model ruthenium native oxide, disordered RuO2 on Ru(0001), OH density 3.8 per nm², reaction C6H6N* + H2 → aniline + H* at a full inhibitor layer of aniline (bound by aniline + OH* → C6H6N* + H2O; 3.8 per nm²), 1.57 nm² supercell by rev-vdW-DF2//r2SCAN+rVV10 (remark: r2SCAN+rVV10 missed its lab check on layers' densities and losses; its electronic state is in doubt; one patch of a glass that a learned potential made) -> activation energy Ea referenced to the adsorbed state 0.53 eV, energy of the transition state with respect to the separated reactants 0.48 eV, reaction energy from the separated reactants to the adsorbed products -1.08 eV, overall energy change of reaction from isolated reactants to isolated products 0.72 eV, energy of desorption of the volatile product 1.80 eV
amorphous HfO2 with 6.7 OH per nm², reaction O-H* + MoCp2H2 → O-MoH(C5H5)2* + H2 (MoCp2H2 = bis(cyclopentadienyl)dihydridomolybdenum), 1.19 nm² cell by r2SCAN+rVV10 (remark: this method missed its lab check on barriers; one patch of a glass that a learned potential made) -> activation energy Ea referenced to the adsorbed state 2.23 eV, energy of the transition state with respect to the separated reactants 0.88 eV
amorphous Al2O3 surface with an OH density of 7.2 nm⁻², reaction C4H7O2* + H2 → nPrCOOH + H* at a full inhibitor layer of butanoic acid (bound by nPrCOOH + OH* → C4H7O2* + H2O; 4.5 per nm²), 1.11 nm² supercell by r2SCAN+rVV10 (remark: this method missed its lab check on layers' densities and losses; a higher saddle may lie on the way; one patch of a glass that a learned potential made; the reference surface relaxed to a lower form; the slab has a lower form) -> activation energy Ea referenced to the adsorbed state 1.90 eV, energy of the transition state with respect to the separated reactants 1.81 eV
bare TiN(100) slab, reaction C2H2N3* + H2 → triazole + H* at a full inhibitor layer of 1,2,4-triazole (bound by triazole → C2H2N3* + ½ H2; 5.6 per nm²), 1.78 nm² supercell by rev-vdW-DF2//r2SCAN+rVV10 (remark: r2SCAN+rVV10 missed its lab check on layers' densities and losses; a higher saddle may lie on the way; the top comes before the co-reactant splits) -> activation energy Ea referenced to the adsorbed state 1.21 eV, energy of the transition state with respect to the separated reactants 1.15 eV
bare (111) face of copper, reaction Ru(dmpd)2 → C14H21Ru* + H* (by C-H scission; Ru(dmpd)2 = bis(2,4-dimethylpentadienyl)ruthenium), 1.48 nm² supercell by rev-vdW-DF2//r2SCAN+rVV10 (remark: r2SCAN+rVV10 missed its lab check on barriers) -> activation energy Ea referenced to the adsorbed state 1.27 eV, energy of the transition state with respect to the separated reactants 0.43 eV
β-Si3N4(0001) with 6.0 Si-H/nm² and 6.0 NH/nm², reaction N-H* + Ru(EtCp)2 → N-Ru(EtCp)* + EtCpH (Ru(EtCp)2 = bis(ethylcyclopentadienyl)ruthenium), 1.50 nm² supercell by optB88-vdW//r2SCAN+rVV10 (remark: r2SCAN+rVV10 missed its lab check on barriers) -> activation energy Ea referenced to the adsorbed state 2.89 eV, energy of the transition state with respect to the separated reactants 1.96 eV
amorphous MoO3 with 4.1 OH per nm² (a model of molybdenum's native oxide), carrying the product of O-H* + Ru(EtCp)(dmpd) → O-Ru(EtCp)* + Hdmpd, reaction Ru(EtCp)* + H2 → RuH* + EtCpH, 1.46 nm² supercell by HSE06-D3(BJ)//r2SCAN+rVV10 (remark: not checked against measurements; from a constrained structure, not a true saddle; one patch of a glass that a learned potential made; the precursor's own reaction is doubtful) -> activation energy Ea referenced to the adsorbed state 1.05 eV, energy of the transition state with respect to the separated reactants 0.92 eV
Si(100)-(2×1) surface with one NH2 and one H per dimer and all NH2 groups aligned on one side of the row, reaction Mo(CO)6 → Mo(CO)5* + CO, 1.18 nm² supercell by r2SCAN+rVV10 (remark: this method missed its lab check on barriers) -> activation energy Ea referenced to the adsorbed state 1.35 eV, energy of the transition state with respect to the separated reactants 0.86 eV
La2O3(0001) (hexagonal, hydroxylated, 10.0 OH/nm²), reaction [C6H6N]* + MoCl5 → Cl* + [C6H6N]MoCl4 at a full inhibitor layer of aniline (bound by aniline + OH* → C6H6N* + H2O; 3.3 per nm²), 1.20 nm² supercell by r2SCAN+rVV10 (remark: not checked against measurements; from a constrained structure, not a true saddle; the adsorbed precursor is ionized, so this holds only at about one per cell; the constraint may raise the top; the slab has a lower form; the surface has many forms, and lower ones may exist) -> activation energy Ea referenced to the adsorbed state 0.32 eV
bare (110) face of tungsten, reaction [C2H3O2]* + WF6 → F* + [C2H3O2]WF5* at a full inhibitor layer of acetic acid (bound by AcOH → C2H3O2* + ½ H2; 7.4 per nm²), less one molecule per cell,, 1.48 nm² supercell by r2SCAN+rVV10 (remark: not checked against measurements; a higher saddle may lie on the way; an unconfirmed saddle; the adsorbed precursor is ionized, so this holds only at about one per cell) -> activation energy Ea referenced to the adsorbed state 2.66 eV
α-cristobalite SiO2(101) with 4.9 OCH3 per nm², reaction MoOCl4 → MoOCl4* (with its Mo=O added across a bond of the surface's Si, which opens), 1.63 nm² cell by optB88-vdW//r2SCAN+rVV10 (remark: r2SCAN+rVV10 missed its lab check on barriers) -> activation energy Ea referenced to the adsorbed state 2.92 eV, energy of the transition state with respect to the separated reactants 2.14 eV
bare (111) face of rhodium, reaction MoO2Cl2 → MoOCl2* + O*, 0.99 nm² supercell by optB88-vdW//r2SCAN+rVV10 (remark: r2SCAN+rVV10 missed its lab check on barriers; its electronic state is in doubt; r2SCAN+rVV10's magnetism here may be an artefact) -> activation energy Ea referenced to the adsorbed state 0.74 eV, energy of the transition state with respect to the separated reactants -1.05 eV
bare (0001) face of cobalt, reaction Hf(MeCp)2Me2 → Hf(MeCp)Me2* + MeCp* (Hf(MeCp)2Me2 = dimethylbis(methylcyclopentadienyl)hafnium), 1.47 nm² supercell by RPBE//r2SCAN+rVV10 (remark: r2SCAN+rVV10 missed its lab check on barriers; from a constrained structure, not a true saddle) -> activation energy Ea referenced to the adsorbed state 0.59 eV, energy of the transition state with respect to the separated reactants 2.25 eV
Si0.5Ge0.5(100)-(2×1) slab with one H adsorbed on each atom of the surface dimers, reaction Si-H* + SiCl4 → Si-Cl* + SiHCl3, 1.22 nm² supercell by optB88-vdW//r2SCAN+rVV10 (remark: r2SCAN+rVV10 missed its lab check on barriers; one random arrangement of the alloy) -> activation energy Ea referenced to the adsorbed state 1.50 eV, energy of the transition state with respect to the separated reactants 1.07 eV
Cu2O(100) with 5.6 bridging OH per nm² (a model of copper's native oxide), carrying the product of Ru(C6H6)(chd) → C12H13Ru* + H* (by C-H scission, and then H2O leaves to the gas, taking the surface's OH with it), reaction Ru(chd)(C6H5)* + H2 → RuH(C6H5)(chd·H)*, 1.43 nm² supercell by rev-vdW-DF2//r2SCAN+rVV10 (remark: not checked against measurements; a barrierless path may exist; a lower path may exist; the precursor's own reaction is doubtful) -> activation energy Ea referenced to the adsorbed state 1.50 eV, energy of the transition state with respect to the separated reactants 1.41 eV
bare (110) face of molybdenum, reaction CoCp2 → Co(C5H5)* + C5H5* (CoCp2 = bis(cyclopentadienyl)cobalt), 1.12 nm² supercell by optB88-vdW//r2SCAN+rVV10 (remark: r2SCAN+rVV10 missed its lab check on barriers; crowded by its periodic images; from a constrained structure, not a true saddle; the adsorbed molecule has a nearly broken bond) -> activation energy Ea referenced to the adsorbed state 1.15 eV